Computed values

We ran r²SCAN on orthorhombic ScTaGe$_{4}$ [F222, orthorhombic] and found that its calculated electronic band gap is 0.00 eV.
We ran PBEsol+D3(BJ) on trigonal In$_{2}$GaP$_{2}$As [P3m1, trigonal] and found that its calculated electronic band gap is 0.50 eV.
When trigonal AlBN$_{2}$ [P3m1, trigonal] is calculated with HSE06@PBE, the calculated electronic band gap is 5.55 eV.
When LiNbO3-type ZnSnO$_{3}$ is calculated with GGA-PBEsol, the calculated electronic band gap is 1.25 eV. Experimentally, ZnSnO3 (R3c) has a band gap of 3.4 eV.
When wurtzite BeTe is calculated with PBE+SOC, the calculated electronic band gap is 2.51 eV. Experiment gives BeTe (F-43m) a band gap of 2.8 eV.
We ran HSE06@PBE on trigonal ordered In$_{0.75}$Ga$_{0.125}$Al$_{0.125}$N [P3m1, trigonal] (-4.5% [0001] uniaxial strain) and found that its calculated electronic band gap is 1.40 eV.
We ran PBE0@PBE on GaAl5N3P3 [Cm] and found that its calculated electronic band gap is 1.72 eV.
When rhombohedral ordered Mg$_{0.5}$Zn$_{0.5}$SnO$_{3}$ [R3, rhombohedral] (-1.5% isotropic strain within the (0001) plane) is calculated with GGA-PBEsol, the calculated electronic band gap is 2.09 eV.